Simulation summary

4H-SiC (P63mc), Si on C's site next to Ti on Si's site, 4H polytype, charge +3, spin 1/2, on the quasi-cubic site of C and the quasi-cubic site of Si, about Cs symmetry, nucleus: C with 4 Si at 1.88 to 1.91 Å, 3.21 Å from the atom with the most spin, mean of 2 alike by HSE06 hybrid DFT (remark: the ground state is unsure) -> isotropic ¹³C hyperfine coupling a 33.5 MHz, axial ¹³C hyperfine coupling b (A∥ = a + 2b) 5.38 MHz, net spin on the atom (in its Voronoi cell) 0.055 electrons, net s spin on the atom (in its PAW sphere) 0.005 electrons, net p spin on the atom (in its PAW sphere) 0.028 electrons
bare (110)-oriented tantalum surface, ordered monolayer of the thiol C11H22S (R-SH → RS* + ½ H2, R = undec-10-enyl), Γ = 3.72 molecules nm⁻², 2/cell by rev-vdW-DF2 (remark: this kind of calculation missed its lab check; such changes were mostly too negative) -> change in work function on coating -1.89 eV